Computed values

compound  space group  system  theory  result
stannite CuZn2GaSe4  -  fluorine-on-selenium substitution, in the growth that favours it most  r2SCAN with HSE06 band edges  energy of formation for net charge +1 with the electron chemical potential at the VBM 0.73 eV; energy of formation for net charge 0 with the electron chemical potential at the VBM 2.19 eV; energy of formation for net charge -1 with the electron chemical potential at the VBM 3.37 eV
Ga7AlO12  P-1  interstitial H, in the growth that favours it most  r2SCAN with HSE06 band edges  energy of formation for net charge +1 with the electron chemical potential at the VBM -2.08 eV; energy of formation for net charge -1 with the electron chemical potential at the VBM 6.35 eV
BiSb3Te6  No. 166  terbium-on-bismuth substitution, in the growth that favours it most  r2SCAN+rVV10 with HSE06 band edges  energy of formation for net charge 0 with the electron chemical potential at the VBM 0.43 eV
CuGaTeS  No. 9  nitrogen-on-sulfur substitution, in the growth that favours it most  r2SCAN with HSE06 band edges  energy of formation for net charge 0 with the electron chemical potential at the VBM 2.44 eV; energy of formation for net charge -1 with the electron chemical potential at the VBM 2.48 eV